Calculated properties

[r²SCAN] tetragonal Al5 Cu1 Mo2 (P-4m2, No. 115): crystal density = 5.63 g/cm3, ΔE vs. competing phases = -18 meV atom⁻¹, cohesive energy of the solid = 4.50 eV per atom, DOS at the Fermi level = 0.05 per eV per atom
[PBEsol] hexagonal Au2 Ba1 H2 (P-6m2, No. 187): phonon contribution to the resistivity at T = 300 K along the best-conducting axis = 26.38 micro-ohm cm, resistivity anisotropy ρ_max/ρ_min = 3.06, ρ_ph(77 K) from Ziman's resistivity formula = 7.65 micro-ohm cm, temperature coefficient of the phonon-limited resistivity at 300 K = 0.367 % per K, τ_Drude(300 K) = 11.0 fs, ħω_p (PBEsol) = 3.62 eV
[r²SCAN] monoclinic As2 Ca1 Fe1 Li1 (P21/c, No. 14): max. atomic moment = 3.24 Bohr magnetons, magnetization = 0.00 T, lowest energy among non-FM spin configurations, referenced to FM = -367 meV per magnetic atom
[PBEsol] hexagonal As1 Nb2 P1 (P-6m2, No. 187): phonon contribution to the resistivity at T = 300 K along the best-conducting axis = 13.46 micro-ohm cm, resistivity anisotropy ρ_max/ρ_min = 2.72, ρ_ph(77 K) from Ziman's resistivity formula = 2.26 micro-ohm cm, temperature coefficient of the phonon-limited resistivity at 300 K = 0.40 % per K, τ_Drude(300 K) = 49.1 fs, ħω_p (PBEsol) = 2.07 eV
[r2SCAN+rVV10] cubic H2 K1 Na1 (Fd-3m, No. 227): theoretical band-gap energy = 3.64 eV
[G0W0 with spin-orbit coupling] orthorhombic sodium gallium hydride (Cmcm, No. 63): theoretical band-gap energy = 7.74 eV
[r²SCAN] tetragonal H5 Rh3 Sc1 (P-42m, No. 111): crystal density = 7.76 g/cm3, ΔE vs. competing phases = 90 meV atom⁻¹, cohesive energy of the solid = 3.88 eV per atom, DOS at the Fermi level = 0.46 per eV per atom
[r²SCAN] Pt3CdAl2 (P6/mmm): crystal density = 11.60 g/cm3, ΔE vs. competing phases = 125 meV atom⁻¹, cohesive energy of the solid = 5.00 eV per atom, DOS at the Fermi level = 0.28 per eV per atom
[PBEsol, harmonic] ZrPtSn (Pnma), element: Sn: one-dimensional root mean square displacement of tin atoms at 298 K (PBEsol) = 0.079 angstrom
[r²SCAN] cubic Ga1 Li2 Rh1 (F-43m, No. 216): crystal density = 5.91 g/cm3, cohesive energy of the solid = 3.35 eV per atom, DOS at the Fermi level = 0.31 per eV per atom
[r²SCAN] LaZn11 (I41/amd): crystal density = 7.54 g/cm3, ΔE vs. competing phases = -2 meV atom⁻¹, cohesive energy of the solid = 1.94 eV per atom, DOS at the Fermi level = 0.25 per eV per atom [experimental value: density 7.27 g/cm³ (BaCd11 type, X-ray density, X-ray powder diffraction)]
[r2SCAN+rVV10] alpha-V2O5 (Pmmn): effective hole mass m_h* along the direction of largest mass = 13.34 m0, energy separation to the next band at the valence band maximum = 0.01 eV, minimum CB to CB+1 separation ΔE_min around the CBM = 0.00 eV, minimum VB1–VB2 splitting over states near the VBM = 0.00 eV
[strained cells' stresses (r2SCAN+rVV10)] trigonal thallium tellurite (P3, No. 143), temperature: 300, carriers: holes, doping: 19: AMSET input longitudinal modulus = 36 GPa
[r2SCAN+U] rhombohedral perovskite lanthanum chromite: magnetic moment = 0.00 μB per atom
[r²SCAN] tetragonal Pd2 Zr1 (I4/mmm, No. 139): minimum over directions of the r2SCAN phonon-limited resistivity ρ at 300 K = 13.14 micro-ohm cm, resistivity anisotropy ρ_max/ρ_min (r2SCAN) = 1.89, phonon-limited resistivity at 77 K from the Ziman formula (r2SCAN) = 2.91 micro-ohm cm, phonon-limited temperature coefficient of resistivity α (r2SCAN, 300 K) = 0.351 % per K, electron transport lifetime τ_tr at 300 K (Drude model, r2SCAN) = 15.4 fs, r2SCAN plasma frequency = 4.51 eV
[a learned potential, Reuss's bound at 300 K, on a structure that the potential relaxed and DFT didn't] orthorhombic Ge4 Pd3 Sr2 (Cmcm, No. 63): Reuss bulk modulus at 300 K from a machine-learning interatomic potential = 80.5 GPa
[r²SCAN] PbNbS2 (P-6m2): E_form = -1.05 eV per atom
[PBEsol] trigonal C1 N2 Sc4 Sn1 (P3m1, No. 156): phonon contribution to the resistivity at T = 300 K along the best-conducting axis = 19.86 micro-ohm cm, resistivity anisotropy ρ_max/ρ_min = 32.97, resistivity of a square wire of width 8 nm at 300 K = 30.8 micro-ohm cm
[r²SCAN] orthorhombic Al3 Ge1 Re2 (Amm2, No. 38): max. atomic moment = 0.27 Bohr magnetons, magnetization = 0.09 T, absolute value of the spin polarization at E_F = 62 %, lowest energy among non-FM spin configurations, referenced to FM = 5.8 meV per magnetic atom
[r2SCAN+rVV10] cubic As1 Cs1 Na2 (Fm-3m, No. 225): magnetic moment = 0.00 μB per atom
[PBEsol] rhombohedral Cd1 P8 Sn3 (R-3, No. 148): E_form = 0.00 eV per atom
[r2SCAN+rVV10] orthorhombic Ca1 Li1 N2 Sc1 (Cmc21, No. 36): crystal density = 3.02 g/cm3, cohesive energy of the solid = 4.76 eV per atom
[r2SCAN+rVV10] tetragonal Ba2 Br2 Cl4 Zn1 (I4/mmm, No. 139): theoretical direct band gap = 3.81 eV
[PBEsol, Reuss's bound at 300 K] B1 magnesium sulfide: bulk modulus in the Reuss approximation at 300 K calculated with the PBEsol functional = 74 GPa [experimental value: bulk modulus 78.9 GPa]
[r2SCAN, for one domain at 0 K] orthorhombic H1 Na5 O8 P2 (Pmn21, No. 31): unsigned longitudinal piezoelectric modulus d in the c direction = 53.3 pC/N
[r2SCAN+rVV10] hexagonal K4 Po3 (P63mc, No. 186) (remark: without LO-TO splitting): maximum zone-center phonon frequency (no LO-TO splitting) = 128 cm⁻¹
[r²SCAN] trigonal Ca1 Cl6 Mg2 (P-31m, No. 162): E_form = -2.35 eV per atom
[r²SCAN] BaMgH4 (Cmcm): crystal density = 3.39 g/cm3, ΔE vs. competing phases = 5 meV atom⁻¹, cohesive energy of the solid = 2.69 eV per atom
[r2SCAN, from the elastic constants] orthorhombic potassium uranate (Pbam, No. 55): polycrystalline longitudinal sound velocity = 4.26 km s⁻¹, transverse elastic wave velocity v_t of the polycrystalline material = 2.35 km s⁻¹, Θ_D (elastic) = 286 K
[r²SCAN] AlTaO4 (P2/c) (remark: without LO-TO splitting): maximum zone-center phonon frequency (no LO-TO splitting) = 863 cm⁻¹
[an optimally tuned hybrid (PBE-based, with a spin-orbit correction)] monoclinic Ga1 O3 Sc1 (C2/m, No. 12): theoretical difference between the minimum direct gap and the fundamental gap with the optimally tuned hybrid functional = 0.00 eV
[r2SCAN+rVV10] orthorhombic Ag2 Cd1 Ge1 O4 (Pmn21, No. 31): magnetic moment = 0.00 μB per atom